Simulation summary

With r2SCAN, we obtain for rhombohedral rubidium ytterbium selenide (RbYbSe2) [R-3m, #166] a volume of 30 Å³/atom.

Calculations on orthorhombic B3AlN4 [Amm2, #38] with PBEsol yield a bulk modulus of 308 GPa.